crystal, space group, system, functional, remark, result
Ba2MgSeO6, "Fm-3m, cubic", -, DFT (r2SCAN), -, volume 12.6 A^3/atom
Ni3Sb, "Pm-3m, cubic", -, rVV10, -, lowest q = 0 optical phonon frequency ν_opt (minus sign if imaginary) 136.2 cm^-1
PdTe2 (palladium ditelluride), "Pnnm, orthorhombic", -, optPBE-vdW, -, density of states within about 0.2 eV of the Fermi energy 0.545 states/eV per atom
ScTi5, "P-62m, hexagonal", -, hybrid DFT (HSE06), -, enthalpy of formation 0.03 eV atom⁻¹
K2SnWO6, "Fm-3m, cubic", -, DFT (PBEsol), -, electron band mass 0.33 m_e
Sc3SeS, "P2/m, monoclinic", -, vdW-DF3-opt2, -, density of states within about 0.2 eV of the Fermi energy 0.881 states/eV per atom
NbRu3RhAl3, Amm2, -, optB88-vdW, doubtful: it includes the strain energy of another functional's geometry, enthalpy of formation -0.72 eV atom⁻¹
W3SnSe4Te4, "Pmm2, orthorhombic", -, hybrid DFT (HSE06), -, density of states within about 0.4 eV of the Fermi energy 0.192 states/eV per atom
AgAuIn2, "P4/mmm, tetragonal", pressurized to 10 GPa, hybrid DFT (HSE06), doubtful, mean Fermi speed 11.53 10⁵ m/s
Ge2N2O, Cmc21, -, M11, -, calculated energy band gap 9.89 eV
Al2Se5, "I4/m, tetragonal", -, DFT-LDA, -, volume 23.2 A^3/atom
Si4Ge2SnC, "Cm, monoclinic", -, sX-LDA, -, calculated energy band gap 0.00 eV
K2Li2SeTe, "P4mm, tetragonal", -, hybrid DFT (HSE06), -, calculated energy band gap 3.24 eV
CGe3Si6, "Imm2, orthorhombic", -, DFT (PBEsol), without LO-TO splitting, highest optical phonon frequency at Γ 519 cm^-1
CsAgOsO4, "I-4, tetragonal", -, DFT (r2SCAN), doubtful, average ε∞ 3.514; static refractive index n(0) averaged over directions 1.875
MnFeS2, "P-4m2, tetragonal", -, vdW-DF-cx, -, volume 15.9 A^3/atom